Computed values

Task: estimate the r2SCAN with HSE06 band edges result for V on Cu's site in La3CuSiS7 (P63) (in the growth that favours it most) (remark: further charges may be stable).
Answer: defect formation energy at mid-gap 0.49 eV

Task: estimate the HSE06 result for La incorporated on the Ba sublattice in ScCuBaS₃ (Cmcm, #63).
Answer: (1+/0) charge transition level above the VBM 1.74 eV and donor ionization energy (1+/0) 0.03 eV

Q: What does HSE06 give for vanadium (V, which isn't a vacancy) on Si's site next to interstitial C in 4H-SiC (P63mc)?
A: The pairing energy (positive if bound) for (V_{Si}-Cᵢ)³⁺ from V_{Si}¹⁺ + Cᵢ²⁺ is 0.94 eV, the pairing energy (positive if bound) for (V_{Si}-Cᵢ)²⁺ from V_{Si}¹⁺ + Cᵢ¹⁺ is 1.60 eV, the pairing energy (positive if bound) for (V_{Si}-Cᵢ)¹⁺ from V_{Si}⁰ + Cᵢ¹⁺ is 1.84 eV, the pairing energy (positive if bound) for (V_{Si}-Cᵢ)⁰ from V_{Si}⁰ + Cᵢ⁰ is 2.17 eV and the pairing energy (positive if bound) for (V_{Si}-Cᵢ)¹⁻ from V_{Si}¹⁻ + Cᵢ⁰ is 2.13 eV.

Task: estimate the HSE06 result for a (100)-oriented AlGaSb₂ surface (P-4m2, #115) (AlSb termination above GaSb, from the bulk band edges).
Answer: ionization potential (IP) 4.99 eV

Q: What does r2SCAN with HSE06 band edges give for O incorporated on the N sublattice in SnZn₂SiN₄ (Pmn2₁, #31) (lattice site 2a (0 0.68 0.33), host decomposition products as atomic reservoirs)?
A: The formation energy at the VBM for charge state +1 is -1.19 eV, the formation energy at the VBM for charge state 0 is 1.34 eV and the formation energy at the VBM for charge state -1 is 4.43 eV.

Q: What does r²SCAN give for a (10-11)-oriented RuSr₃O₆ surface (R-3, #148) (SrO termination above O)?
A: The work function Φ is 3.24 eV.

Q: What does HSE06 give for C incorporated on the O sublattice in BiAg₃O₃ (I4₁, #80) (8b site (0.04, 0.91, 0.66))?
A: The (2+/1+) charge transition level above the VBM is 0.69 eV and the (2+/1+) charge transition level below the CBM is 1.93 eV.

Q: What does r2SCAN+rVV10 with HSE06 band edges give for O vacancy in C20H14O2 (P-1)?
A: The no. of unpaired e⁻ (charge +1) is 1 and the no. of unpaired e⁻ (charge 0) is 2.

Q: What does r²SCAN give for a (010)-oriented PdNiSi₂ surface (Pmc2₁, #26) (Pd termination above Si)?
A: The work function Φ is 4.30 eV.

Task: estimate the r2SCAN+rVV10 with HSE06 band edges result for Re incorporated on the Mo sublattice in 2H-MoSeS.
Answer: spectral width of the emission at T = 300 K (h⁺ capture, initial q = 0) 0.23 eV

Q: What does r2SCAN with HSE06 band edges give for a B-site vacancy in okayamalite (Ca₂SiB₂O₇) (remark: further charges may be stable)?
A: The (1-/2-) charge transition level above the VBM is 3.23 eV, the (1-/2-) charge transition level below the CBM is 4.49 eV, the (2-/3-) charge transition level above the VBM is 4.19 eV and the (2-/3-) charge transition level below the CBM is 3.54 eV.

Q: What does r²SCAN give for a (10-11)-oriented Sn₃Y₁₀Sb₃ surface (P-62m, #189) (a half-occupied layer of YSn termination above Y)?
A: The outward relaxation of surface Sn atoms relative to the slab center is -0.01 Å and the outward relaxation of surface Y atoms relative to the slab center is -0.38 Å.